First-principles data

Crystal  Space group  Functional  Remark  E_mix (ref. GeSe₂ and SnSe₂, both Fdd2) [meV atom⁻¹]
Sn₅GeSe₁₂  C2, no. 5  WC  doubtful: it includes the strain energy of another functional's geometry  4.112